First-principles data

According to HSE06 + spin-orbit coupling, Zr2InC MAX phase (space group P6_3/mmc) has a ratio of electrical conductivity to relaxation time at 300 K without doping of 320 ×10¹⁸ per Ω m s, a ratio of electrical conductivity to relaxation time at 600 K without doping of 320 ×10¹⁸ per Ω m s and a ratio of electrical conductivity to relaxation time at 900 K without doping of 320 ×10¹⁸ per Ω m s.

According to r2SCAN + spin-orbit coupling, orthorhombic Sr2SnSe3 (space group Immm) has an intrinsic σ/τ along the a axis at 900 K of 0.00025 ×10¹⁸ per Ω m s, a σ_bb/τ at zero doping and T = 900 K of 0.0099 ×10¹⁸ per Ω m s and an intrinsic c-axis conductivity per unit relaxation time (σ_c/τ) at T = 900 K of 8e-05 ×10¹⁸ per Ω m s.